Simulation summary

compound; space group; system; theory; result; experiment
2H delafossite CuO2Y; -; Cd replacing Y (Cd_{Y}), site fraction 1/8; r²SCAN; "net spin moment of the cell 1 μB; largest spin moment on one atom 0.114 μB"; -
elemental silicon (Si); C2/m; (001) surface plane, 12.5 Å thick hydrogen-passivated film; HSE; calculated band gap 1.22 eV; bulk Si (phase not stated): band gap 1.12 eV (indirect, intrinsic)